Relaxed structures from a DFT study of these cases:
- HfCl4 adsorbed on a full inhibitor layer of pinacolborane (bound by HBpin + H* → BC6H12O2* + H2; 1.7 per nm²) on amorphous Si3N4 with 4.3 NH2 and 4.3 NH per nm²
- the reaction N-H* + HfCl4 → N-HfCl3* + HCl at a full inhibitor layer of pinacolborane (bound by HBpin + H* → BC6H12O2* + H2; 1.7 per nm²) on amorphous Si3N4 with 4.3 NH2 and 4.3 NH per nm²
- the reaction N-[C6H12BO2]* + HfCl4 → N-HfCl3* + [C6H12BO2]Cl at a full inhibitor layer of pinacolborane (bound by HBpin + H* → BC6H12O2* + H2; 1.7 per nm²) on amorphous Si3N4 with 4.3 NH2 and 4.3 NH per nm²
- HfCl4 adsorbed on a full inhibitor layer of pinacolborane (bound by HBpin + H* → BC6H12O2* + H2; 1.7 per nm²), less one molecule per cell, on amorphous Si3N4 with 4.3 NH2 and 4.3 NH per nm²
- the reaction N-H* + HfCl4 → N-HfCl3* + HCl at a full inhibitor layer of pinacolborane (bound by HBpin + H* → BC6H12O2* + H2; 1.7 per nm²), less one molecule per cell, on amorphous Si3N4 with 4.3 NH2 and 4.3 NH per nm²
- the reaction N-[C6H12BO2]* + HfCl4 → N-HfCl3* + [C6H12BO2]Cl at a full inhibitor layer of pinacolborane (bound by HBpin + H* → BC6H12O2* + H2; 1.7 per nm²), less one molecule per cell, on amorphous Si3N4 with 4.3 NH2 and 4.3 NH per nm²

They can include metastable forms and reference structures, such as a clean host or a free molecule. Learned potentials proposed many of the starting structures, and made any amorphous part.

A slab (BC6Cl3H38HfN46O2Si31), relaxed in r2SCAN+rVV10 with the first 39 atoms held:
128
Lattice="10.7284 0 0 0.5929 10.8538 0 0 0 27.5" pbc="T T F"
H 2.188 4.547 6
H 5.754 2.33 6.18
H 10.494 4.261 6.169
H 3.997 7.335 6.398
H 6.981 8.052 6.417
H 3.483 2.948 6.589
H 6.258 10.457 6.727
H 5.228 4.859 6.786
Si 1.007 4.577 6.898
H 1.956 8.568 7.009
H 10.335 1.802 7.178
N 3.734 6.919 7.282
Si 5.192 1.868 7.478
N 3.711 2.662 7.536
N 8.811 6.255 7.483
H 2.967 10.382 7.474
N 5.474 0.144 7.553
H 8.732 0.884 7.605
H 11.187 8.916 7.608
N 0.959 6.191 7.706
Si 7.428 7.49 7.714
N 8.138 0.096 7.828
Si 4.791 5.75 7.882
Si 2.231 7.385 7.867
N 10.335 8.554 8.019
N 1.193 3.546 8.275
Si 10.277 6.88 8.401
N 3.258 10.443 8.433
Si 10.619 2.415 8.501
N 6.178 6.616 8.522
Si 6.697 0.455 8.707
N 6.376 2.136 8.839
Si 2.889 3.427 8.774
Si 9.291 9.658 8.783
Si 8.696 4.95 8.914
N 7.897 8.588 8.904
N 9.094 3.269 8.985
N 3.942 4.813 9.137
N 2.371 7.853 9.543
Si 2.276 0.797 9.615
N 0.558 1.149 9.557
Si 3.486 9.263 9.634
Si 7.49 3.032 9.845
N 9.794 5.968 9.785
N 7.273 4.743 9.891
N 3.102 2.26 9.986
N 4.978 8.625 10.003
Si 6.637 8.92 10.041
Si 6.42 6.202 10.22
N 7.107 10.535 10.34
N 9.654 10.556 10.296
Si 3.93 5.085 10.826
N 3.437 10.565 10.811
Si 10.547 0.263 10.882
Si 1.969 7.066 11.105
N 7.02 7.594 11.105
N 5.005 6.282 11.247
N 2.304 5.333 11.295
Si 10.01 5.761 11.441
N 7.78 2.477 11.483
Si 8.439 10.357 11.491
Si 3.67 2.437 11.611
N 4.653 3.785 11.61
Si 4.706 7.944 11.625
N 0.988 9.662 11.559
N 10.495 4.121 11.817
N 0.386 7.041 11.764
N 3.031 7.989 12.149
N 4.745 1.261 12.242
Si 9.45 2.74 12.25
N 10.496 1.35 12.256
Si 1.432 4.209 12.325
N 8.972 8.877 12.297
Si 4.374 10.699 12.281
Si 10.633 8.584 12.375
N 2.218 2.683 12.534
H 5.095 4.033 12.49
N 8.677 6.017 12.488
Si 7.923 7.541 12.539
Si 6.453 1.751 12.584
N 5.256 9.273 12.604
Si 2.135 9.363 12.841
N 7.413 0.381 12.903
Si 1.277 1.393 13.273
N 2.928 10.822 13.325
H 8.919 5.711 13.433
H 5.807 9.118 13.446
H 7.917 10.651 13.724
N 0.833 8.786 13.848
N 6.133 2.767 13.94
N 9.167 3.024 13.984
N 1.356 4.792 14.008
H 8.493 3.771 14.129
H 1.019 5.753 14.077
N 7.159 7.773 14.069
H 8.796 2.171 14.403
H 5.251 2.571 14.393
H 2.285 4.789 14.427
H 6.62 7.003 14.446
H 6.813 3.025 14.635
H 7.862 8.034 14.76
N 0.831 1.819 14.858
B 11.115 8.982 15.176
H 1.257 1.193 15.541
Cl 9.549 5.67 15.55
Hf 10.84 3.568 15.649
O 9.816 8.699 15.565
H 9.05 0.379 16.173
O 1.157 9.485 16.197
H 8.048 10.45 16.263
C 9.01 10.574 16.769
C 9.656 9.209 16.92
Cl 1.933 4.138 17.069
H 0.663 7.111 17.327
H 7.754 8.277 17.28
Cl 9.36 2.842 17.354
C 11.137 9.267 17.43
H 8.236 0.2 17.73
H 9.128 7.268 17.742
C 8.755 8.288 17.717
H 10.617 0.518 17.94
C 0.887 7.94 18
H 1.968 7.989 18.136
C 0.705 10.404 18.383
H 8.663 8.658 18.741
H 1.761 10.381 18.658
H 0.429 7.732 18.968
H 10.845 10.301 19.297

A slab (BC6Cl4H39HfN46O2Si31), relaxed in r2SCAN+rVV10 with the first 39 atoms held:
130
Lattice="10.7284 0 0 0.5929 10.8538 0 0 0 27.5" pbc="T T F"
H 2.188 4.547 6
H 5.754 2.33 6.18
H 10.494 4.261 6.169
H 3.997 7.335 6.398
H 6.981 8.052 6.417
H 3.483 2.948 6.589
H 6.258 10.457 6.727
H 5.228 4.859 6.786
Si 1.007 4.577 6.898
H 1.956 8.568 7.009
H 10.335 1.802 7.178
N 3.734 6.919 7.282
Si 5.192 1.868 7.478
N 3.711 2.662 7.536
N 8.811 6.255 7.483
H 2.967 10.382 7.474
N 5.474 0.144 7.553
H 8.732 0.884 7.605
H 11.187 8.916 7.608
N 0.959 6.191 7.706
Si 7.428 7.49 7.714
N 8.138 0.096 7.828
Si 4.791 5.75 7.882
Si 2.231 7.385 7.867
N 10.335 8.554 8.019
N 1.193 3.546 8.275
Si 10.277 6.88 8.401
N 3.258 10.443 8.433
Si 10.619 2.415 8.501
N 6.178 6.616 8.522
Si 6.697 0.455 8.707
N 6.376 2.136 8.839
Si 2.889 3.427 8.774
Si 9.291 9.658 8.783
Si 8.696 4.95 8.914
N 7.897 8.588 8.904
N 9.094 3.269 8.985
N 3.942 4.813 9.137
N 2.371 7.853 9.543
Si 2.251 0.788 9.624
N 0.532 1.132 9.563
Si 3.497 9.259 9.619
Si 7.493 3.033 9.842
N 9.793 5.964 9.778
N 7.279 4.746 9.894
N 3.061 2.261 10.009
N 4.983 8.628 10.001
Si 6.644 8.924 10.047
Si 6.436 6.211 10.22
N 7.11 10.534 10.345
N 9.647 10.509 10.32
Si 3.938 5.092 10.818
N 3.405 10.534 10.81
Si 10.515 0.274 10.908
Si 1.965 7.068 11.087
N 7.028 7.609 11.127
N 5.017 6.287 11.224
N 2.313 5.35 11.274
Si 10.005 5.759 11.435
N 7.776 2.469 11.463
Si 8.435 10.313 11.524
Si 3.651 2.471 11.629
N 4.667 3.79 11.587
Si 4.744 7.941 11.626
N 11.108 7.044 11.717
N 0.941 9.691 11.651
N 10.503 4.121 11.798
N 4.721 1.275 12.234
N 3.038 7.949 12.205
N 10.482 1.382 12.269
Si 9.405 2.781 12.28
Si 1.42 4.287 12.335
Si 4.362 10.717 12.265
N 8.997 8.853 12.418
Si 6.436 1.768 12.55
H 5.006 4.084 12.498
N 8.728 6.036 12.529
Si 10.674 8.533 12.481
N 2.228 2.775 12.61
Si 7.911 7.524 12.601
N 5.248 9.299 12.583
Si 2.136 9.407 12.837
N 7.366 0.374 12.884
Si 1.26 1.454 13.234
H 8.563 5.316 13.228
N 2.316 0.037 13.29
H 5.71 9.122 13.472
H 7.895 10.693 13.737
N 6.204 2.771 13.914
N 8.99 3.239 13.896
N 1.27 5.144 13.927
N 1.024 8.539 13.89
N 6.998 7.67 14.029
H 6.753 3.596 14.1
H 11.01 5.323 14.116
H 5.281 2.842 14.314
H 6.327 6.96 14.303
H 8.374 2.608 14.398
Cl 4.242 5.558 14.448
H 9.827 3.342 14.464
H 1.555 4.497 14.663
Hf 2.316 7.118 14.668
N 0.784 1.915 14.83
H 7.453 8.06 14.848
H 10.745 1.377 15.215
H 9.018 0 15.541
H 1.547 1.882 15.497
Cl 3.803 8.712 15.632
H 7.359 0.604 15.753
C 8.266 0.293 16.276
O 8.386 8.773 16.427
H 11.132 9.41 16.507
Cl 1.343 6.453 16.702
H 8.626 1.159 16.838
Cl 8.526 6.077 16.834
B 8.855 7.758 17.217
C 8.555 10.001 17.219
H 6.432 10.265 17.212
H 0.03 0.019 17.49
C 11.096 9.811 17.522
C 7.239 10.226 17.944
H 1.124 9.296 18.113
C 9.733 9.607 18.165
O 9.537 8.159 18.314
H 6.66 0.313 18.498
H 7.027 9.413 18.641
H 9.13 0.472 19.459
C 9.678 10.238 19.539
H 10.536 9.905 20.124
H 8.77 9.961 20.07

A slab (Cl3H27HfN46Si31), relaxed in r2SCAN+rVV10 with the first 39 atoms held:
108
Lattice="10.7284 0 0 0.5929 10.8538 0 0 0 27.5" pbc="T T F"
H 2.188 4.547 6
H 5.754 2.33 6.18
H 10.494 4.261 6.169
H 3.997 7.335 6.398
H 6.981 8.052 6.417
H 3.483 2.948 6.589
H 6.258 10.457 6.727
H 5.228 4.859 6.786
Si 1.007 4.577 6.898
H 1.956 8.568 7.009
H 10.335 1.802 7.178
N 3.734 6.919 7.282
Si 5.192 1.868 7.478
N 3.711 2.662 7.536
N 8.811 6.255 7.483
H 2.967 10.382 7.474
N 5.474 0.144 7.553
H 8.732 0.884 7.605
H 11.187 8.916 7.608
N 0.959 6.191 7.706
Si 7.428 7.49 7.714
N 8.138 0.096 7.828
Si 4.791 5.75 7.882
Si 2.231 7.385 7.867
N 10.335 8.554 8.019
N 1.193 3.546 8.275
Si 10.277 6.88 8.401
N 3.258 10.443 8.433
Si 10.619 2.415 8.501
N 6.178 6.616 8.522
Si 6.697 0.455 8.707
N 6.376 2.136 8.839
Si 2.889 3.427 8.774
Si 9.291 9.658 8.783
Si 8.696 4.95 8.914
N 7.897 8.588 8.904
N 9.094 3.269 8.985
N 3.942 4.813 9.137
N 2.371 7.853 9.543
Si 2.254 0.788 9.624
N 0.534 1.132 9.558
Si 3.498 9.258 9.619
Si 7.492 3.033 9.841
N 9.794 5.963 9.777
N 7.279 4.747 9.896
N 3.061 2.263 10.01
N 4.985 8.625 10.006
Si 6.646 8.922 10.05
Si 6.435 6.21 10.22
N 7.108 10.533 10.348
N 9.642 10.514 10.318
Si 3.938 5.092 10.82
N 3.414 10.536 10.807
Si 10.513 0.277 10.9
Si 1.967 7.067 11.083
N 7.035 7.604 11.127
N 5.017 6.287 11.228
N 2.314 5.35 11.278
Si 10.013 5.757 11.432
N 7.776 2.471 11.462
Si 8.433 10.318 11.526
Si 3.651 2.467 11.632
N 4.662 3.79 11.592
Si 4.728 7.94 11.628
N 0.945 9.694 11.63
N 11.11 7.046 11.709
N 10.508 4.12 11.795
N 4.724 1.273 12.236
N 3.033 7.956 12.19
N 10.482 1.382 12.26
Si 9.408 2.78 12.276
Si 1.423 4.284 12.338
Si 4.367 10.714 12.264
N 8.997 8.854 12.41
H 5.008 4.077 12.503
N 8.743 6.039 12.533
Si 10.675 8.541 12.459
Si 6.438 1.772 12.551
N 2.226 2.768 12.614
Si 7.919 7.522 12.592
N 5.248 9.289 12.592
Si 2.137 9.406 12.823
N 7.368 0.378 12.889
Si 1.258 1.444 13.232
H 8.562 5.304 13.213
N 2.32 0.03 13.283
H 5.701 9.131 13.488
H 7.909 10.711 13.752
N 6.204 2.792 13.899
N 8.999 3.241 13.894
N 1.265 5.126 13.938
N 1.009 8.558 13.87
N 7.024 7.661 14.047
H 6.755 3.613 14.089
H 11.001 5.247 14.147
H 5.299 2.834 14.34
H 6.282 7.004 14.274
H 8.366 2.621 14.387
H 9.84 3.301 14.462
Cl 4.194 5.605 14.483
H 1.598 4.487 14.661
Hf 2.224 7.136 14.716
N 0.764 1.874 14.828
H 7.55 7.875 14.884
H 10.724 1.321 15.189
H 1.518 1.814 15.504
Cl 3.722 8.702 15.682
Cl 1.056 6.548 16.669
